Calculated properties

Rb2Sc2F4Br3Cl (I4mm) (-4.5% biaxial strain in the (001) plane, other dimensions held) was studied in DD-RSH-CAM, where its calculated energy band gap equals 7.8 eV.
KRbI2BrCl (P1, no. 1) was studied in GGA-PBEsol, where its calculated energy band gap equals 1.9 eV.